DFT results

| crystal | space group | system | theory | remark | result |
|---|---|---|---|---|---|
| alpha-quartz SiO2 | - | S_O–Ge_Si center, global-minimum configuration found for each charge state | DD-r2SCAN | not checked against measurements | relaxation volume for q = +1, EF at the VBM 15.0 Å³; relaxation volume in charge state +1 with the Fermi level at the conduction band minimum 35.6 Å³ |
| 4H-SiC | - | P_Si–C_Si center, global-minimum configuration found for each charge state | HSE06 | not checked against measurements | relaxation volume for q = +1, EF at the VBM -12.7 Å³; relaxation volume in charge state +1 with the Fermi level at the conduction band minimum -12.3 Å³; dE_f/dε_∥ ((001) biaxial strain, tension positive, charge state +1, EF = E_VBM) 301 meV/%; lowest slope of formation energy vs. tensile strain among defect orientations, uniaxial stress along [100], charge +1, Fermi level at the valence band maximum 113 meV/%; formation energy change per unit tensile strain under [100] uniaxial stress, highest value over orientations, q = +1, EF at the valence band maximum 129 meV/% |
| alpha-Al2O3 | - | V_Al–Zn_Al center, global-minimum configuration found for each charge state | DD-r2SCAN | the pair may not be bound; not checked against measurements | relaxation volume for q = -3, EF at the VBM 11.9 Å³; relaxation volume in charge state -3 with the Fermi level at the conduction band minimum -12.3 Å³ |
| beta-Si3N4 | - | C_Si–Al_Si center, global-minimum configuration found for each charge state | r2SCAN | not checked against measurements | relaxation volume for q = -1, EF at the VBM -6.1 Å³; relaxation volume in charge state -1 with the Fermi level at the conduction band minimum -8.4 Å³; dE_f/dε_∥ ((001) biaxial strain, tension positive, charge state -1, EF = E_VBM) 167 meV/%; lowest slope of formation energy vs. tensile strain among defect orientations, uniaxial stress along [100], charge -1, Fermi level at the valence band maximum 35 meV/%; formation energy change per unit tensile strain under [100] uniaxial stress, highest value over orientations, q = -1, EF at the valence band maximum 66 meV/% |
| wurtzite GaN | P6_3mc | V_Ga–Si_Ga center, global-minimum configuration found for each charge state | DD-r2SCAN | the spin is unsure; not checked against measurements | defect relaxation volume for q = 0 -2.5 Å³; rate of change of formation energy with (001) in-plane biaxial tensile strain at charge 0 38 meV/%; minimum ∂E_form/∂ε over orientations, uniaxial tension along [100] with lateral relaxation, charge state 0 -18 meV/%; strain derivative of the defect formation energy for uniaxial stress along [100] (tensile strain positive), charge state 0, maximum over defect orientations 33 meV/% |
| rhombohedral perovskite LaAlO3 | - | V_O–Cl_O center, in the lowest-energy configuration along its migration path | r2SCAN | rough, as the host's stress is far from linear; the pair may not be bound; a rival form or path lies close; not checked against measurements | relaxation volume for q = +3, EF at the VBM 16.6 Å³; relaxation volume in charge state +3 with the Fermi level at the conduction band minimum 13.7 Å³ |
| diamond-cubic Ge | Fd-3m | V_Ge–Bi_Ge center, global-minimum configuration found for each charge state | r2SCAN | - | relaxation volume for q = -2, EF at the VBM -3.6 Å³; relaxation volume in charge state -2 with the Fermi level at the conduction band minimum -18.5 Å³; minimum dE_f/dε over defect orientations for biaxial tensile strain in the (001) plane, q = -2, EF at the VBM 1 meV/%; maximum dE_f/dε over defect orientations for biaxial tensile strain in the (001) plane, q = -2, EF at the VBM 31 meV/%; lowest slope of formation energy vs. tensile strain among defect orientations, uniaxial stress along [110], charge -2, Fermi level at the valence band maximum -36 meV/%; formation energy change per unit tensile strain under [110] uniaxial stress, highest value over orientations, q = -2, EF at the valence band maximum 37 meV/% |
| diamond cubic Si | - | Pt_Si–C_Si center, global-minimum configuration found for each charge state | HSE06 | - | relaxation volume for q = -1, EF at the VBM -28.0 Å³; relaxation volume in charge state -1 with the Fermi level at the conduction band minimum -25.1 Å³; minimum dE_f/dε over defect orientations for biaxial tensile strain in the (001) plane, q = -1, EF at the VBM 188 meV/%; maximum dE_f/dε over defect orientations for biaxial tensile strain in the (001) plane, q = -1, EF at the VBM 269 meV/%; lowest slope of formation energy vs. tensile strain among defect orientations, uniaxial stress along [110], charge -1, Fermi level at the valence band maximum 47 meV/%; formation energy change per unit tensile strain under [110] uniaxial stress, highest value over orientations, q = -1, EF at the valence band maximum 199 meV/% |
| zinc-blende GaAs | - | point defect Mo_Ga, global-minimum configuration found for each charge state | DD-r2SCAN | - | relaxation volume for q = -1, EF at the VBM 2.6 Å³; relaxation volume in charge state -1 with the Fermi level at the conduction band minimum -15.6 Å³; dE_f/dε_∥ ((001) biaxial strain, tension positive, charge state -1, EF = E_VBM) -14 meV/%; strain derivative of the defect formation energy under uniaxial tension along [110], charge state -1, Fermi level at the VBM -7 meV/% |
| C | Fd-3m | B on C's site next to S on C's site, in its lowest form at each charge | HSE06 | - | relaxation volume for q = +1, EF at the VBM 8.7 Å³; relaxation volume in charge state +1 with the Fermi level at the conduction band minimum 9.6 Å³; dE_f/dε_∥ ((001) biaxial strain, tension positive, charge state +1, EF = E_VBM) -450 meV/%; lowest slope of formation energy vs. tensile strain among defect orientations, uniaxial stress along [110], charge +1, Fermi level at the valence band maximum -229 meV/%; formation energy change per unit tensile strain under [110] uniaxial stress, highest value over orientations, q = +1, EF at the valence band maximum -217 meV/% |
| zinc-blende BN | - | point defect P_i, in the lowest-energy configuration along its migration path | r2SCAN | a rival form or path lies close; not checked against measurements | relaxation volume for q = +1, EF at the VBM 17.0 Å³; relaxation volume in charge state +1 with the Fermi level at the conduction band minimum 17.5 Å³ |
| monoclinic HfO2 | P2_1/c | Ti_Hf–In_Hf center, global-minimum configuration found for each charge state | HSE06 | not checked against measurements | relaxation volume for q = -1, EF at the VBM -1.0 Å³; relaxation volume in charge state -1 with the Fermi level at the conduction band minimum -1.1 Å³; dE_f/dε_∥ ((001) biaxial strain, tension positive, charge state -1, EF = E_VBM) 41 meV/%; strain derivative of the defect formation energy under uniaxial tension along [100], charge state -1, Fermi level at the VBM -28 meV/% |
| c-BAs | - | C_As–Be_B center, global-minimum configuration found for each charge state | HSE06 | not checked against measurements | relaxation volume for q = -1, EF at the VBM -10.5 Å³; relaxation volume in charge state -1 with the Fermi level at the conduction band minimum -9.4 Å³; dE_f/dε_∥ ((001) biaxial strain, tension positive, charge state -1, EF = E_VBM) 145 meV/%; lowest slope of formation energy vs. tensile strain among defect orientations, uniaxial stress along [110], charge -1, Fermi level at the valence band maximum 67 meV/%; formation energy change per unit tensile strain under [110] uniaxial stress, highest value over orientations, q = -1, EF at the valence band maximum 76 meV/% |
| zinc-blende InP | - | V_P–Mg_In center, global-minimum configuration found for each charge state | r2SCAN | - | relaxation volume for q = +2, EF at the VBM 21.7 Å³; relaxation volume in charge state +2 with the Fermi level at the conduction band minimum 49.1 Å³; dE_f/dε_∥ ((001) biaxial strain, tension positive, charge state +2, EF = E_VBM) -84 meV/%; lowest slope of formation energy vs. tensile strain among defect orientations, uniaxial stress along [110], charge +2, Fermi level at the valence band maximum -49 meV/%; formation energy change per unit tensile strain under [110] uniaxial stress, highest value over orientations, q = +2, EF at the valence band maximum -34 meV/% |
| tetragonal rutile SnO2 | - | In_Sn–In_Sn center, global-minimum configuration found for each charge state | HSEsol | not checked against measurements | defect relaxation volume for q = 0 9.9 Å³ |
| tungsten nitride WN | Pm-3m | Ar interstitial migration, stable configuration: substitutional Ar plus the N it ejects, evaluated at the highest-energy saddle for three-dimensional diffusion, 6 N and 5 W around Ar, host N shifted out of lattice positions | r2SCAN | rough, from a coarse k-mesh | V_rel 13.8 Å³ |
| wurtzite ZnO | P63mc | Na on Zn's site next to S on O's site, in its lowest form at each charge | r2SCAN | not checked against measurements | relaxation volume for q = +1, EF at the VBM 17.5 Å³; relaxation volume in charge state +1 with the Fermi level at the conduction band minimum 19.2 Å³; dE_f/dε_∥ ((001) biaxial strain, tension positive, charge state +1, EF = E_VBM) -125 meV/%; lowest slope of formation energy vs. tensile strain among defect orientations, uniaxial stress along [100], charge +1, Fermi level at the valence band maximum -79 meV/%; formation energy change per unit tensile strain under [100] uniaxial stress, highest value over orientations, q = +1, EF at the valence band maximum 33 meV/% |
| TiSi2 | Cmcm | Br trapped at a vacancy of Si, the lowest of the inequivalent Si sites, Br next to 4 Ti and 8 Si | r2SCAN | rough, from a coarse k-mesh | V_rel 11.8 Å³ |
| zinc-blende GaP | F-43m | Mo on Ga's site, in its lowest form at each charge | HSE06 | not checked against measurements | defect relaxation volume for q = 0 2.0 Å³; lower bound over defect orientations of the formation energy change per unit tensile biaxial strain in the (001) plane, defect charge 0 -21 meV/%; largest (most positive or least negative) strain derivative of the formation energy among defect orientations, (001) biaxial tension, q = 0 4 meV/%; minimum ∂E_form/∂ε over orientations, uniaxial tension along [110] with lateral relaxation, charge state 0 -10 meV/%; strain derivative of the defect formation energy for uniaxial stress along [110] (tensile strain positive), charge state 0, maximum over defect orientations 2 meV/% |
| CuAu-I ordered InGaAs2 | P-4m2 | Zn on Ga's site, an ordered alloy, in its lowest form at each charge | DD-r2SCAN | not checked against measurements | relaxation volume for q = -1, EF at the VBM -1.1 Å³; relaxation volume in charge state -1 with the Fermi level at the conduction band minimum -17.1 Å³; dE_f/dε_∥ ((001) biaxial strain, tension positive, charge state -1, EF = E_VBM) 32 meV/%; uniaxial-stress strain coefficient of the formation energy along [100], indexed in the tetragonal cell, tensile strain positive, q = -1, Fermi energy at the valence-band edge 16 meV/% |
| cubic Sc2O3 | - | point defect Al_i, in the lowest-energy configuration along its migration path | HSE06 | a rival form or path lies close; not checked against measurements | relaxation volume for q = +3, EF at the VBM 16.3 Å³; relaxation volume in charge state +3 with the Fermi level at the conduction band minimum 20.2 Å³ |
| wurtzite AlN | - | H_i–Hf_Al center, global-minimum configuration found for each charge state | HSE06 | not checked against measurements | relaxation volume for q = -1, EF at the VBM 13.2 Å³; relaxation volume in charge state -1 with the Fermi level at the conduction band minimum 6.2 Å³; dE_f/dε_∥ ((001) biaxial strain, tension positive, charge state -1, EF = E_VBM) -319 meV/%; lowest slope of formation energy vs. tensile strain among defect orientations, uniaxial stress along [100], charge -1, Fermi level at the valence band maximum -121 meV/%; formation energy change per unit tensile strain under [100] uniaxial stress, highest value over orientations, q = -1, EF at the valence band maximum -107 meV/% |
| monoclinic ZrO2 | P2_1/c | Ta_Zr–Ca_Zr center, global-minimum configuration found for each charge state | r2SCAN | not checked against measurements | relaxation volume for q = -2, EF at the VBM 6.0 Å³; relaxation volume in charge state -2 with the Fermi level at the conduction band minimum 5.7 Å³ |
| beta-Ga2O3 | C2/m | Mg on Ga's site next to Si on Ga's site, in its lowest form at each charge | DD-r2SCAN | not checked against measurements | relaxation volume for q = +1, EF at the VBM -0.5 Å³; relaxation volume in charge state +1 with the Fermi level at the conduction band minimum 6.7 Å³ |